Simulation summary

formula & symmetry & theory & result \\
\hline
hafnium zirconium carbide (HfZr₂C₂) & Immm, no. 71 & r2SCAN & ratio of absorption cross-section to particle volume for a small sphere suspended in water at wavelengths of 400 to 700 nm 16 μm²/μm³; ratio of absorption cross-section to particle volume for a small sphere suspended in water at wavelengths of 700 to 1350 nm 7.3 μm²/μm³ \\
FeHP2O7 & P21/c & r2SCAN+U & Bader volume averaged over Fe sites 7.6 Å^3; Bader volume averaged over H sites 1.7 Å^3; Bader volume averaged over P sites 2.8 Å^3; Bader volume averaged over O sites 15.6 Å^3 \\